First-principles data

Calculations on neutral hafnium on the zirconium site (Hf_{Zr}) in ordered Hf₀.₅Zr₀.₅O₂ (space group Pc, No. 7) (24-atom supercell) with HSE06@PBE yield a computed widest band gap in the vicinity of the Fermi level of 6.038 eV and a computed gap between the highest occupied and lowest unoccupied levels of 6.038 eV. With MACE-MPA-0 (machine-learned potential), we obtain for cadmium silicon arsenide (space group R3m, No. 160) a ΔHf of 0.0 eV/atom. Experiment gives CdSiAs2 (I-42d) a formation enthalpy of -74.5 kJ/mol. Calculations on the (100) surface of Cu3SbSe4 (space group I-42m) (11.3 Å film) with PBEsol (remark: doubtful: the cell's symmetry or starting geometry may have kept it from a lower structure) yield a surface formation energy of 0.8 J m⁻². With r2SCAN, we obtain for HfTaNbC₃ (010) (space group Imm2, No. 44) (thickness t = 11.2 Å) a surface formation energy of 1.7 J m⁻². With r²SCAN+D3(BJ), we obtain for a 2D sheet of copper(I) iodide (space group P3m1, No. 156) (number of layers: 2) a CBM effective mass of 0.33 m_e. With PBE, we obtain for silica (010) (space group Pna2₁, No. 33) (thickness t = 17.8 Å) an average nearest-neighbor distance of 1.610 Å, a distance between the top and bottom atomic planes of the slab of 16.85 Å and a closest atom–atom distance of 1.523 Å. Calculations on a substitutional sulfur impurity at the bromine site (S_{Br}) (site 2 of 4) in ordered Hf₀.₅Zr₀.₅Br₄ (space group P2, No. 3) (1 out of 32) with PBE+D3(BJ) yield a unit-cell parameter a of 6.541 Å, a lattice parameter b of 7.793 Å, a cell length c of 6.686 Å, an average distance from the dopant site to its nearest neighbor of 2.368 Å and a relative change in volume per atom of -0.289 %. With PET-MAD-S 1.6 (machine-learned potential), we obtain for YScInN₃ (space group I4mm, No. 107) a G_Hill of 111.6 GPa, a Young's modulus E in the Hill approximation of 276.5 GPa, an elastic stiffness coefficient c11 of 344.0 GPa, an elastic stiffness coefficient c12 of 72.16 GPa, an elastic stiffness coefficient c13 of 120.3 GPa and an elastic stiffness coefficient c33 of 272.2 GPa.